Simulation summary

crystal	symmetry	theory	result
Ti3Si	Pmmn, No. 59	r²SCAN	C11 267 GPa; C12 70.7 GPa; C13 99.5 GPa; C22 271 GPa; C23 87.6 GPa; C33 234 GPa
orthorhombic Y2TiO5	-	r2SCAN with spin–orbit coupling	r2SCAN band gap with spin-orbit coupling 3.86 eV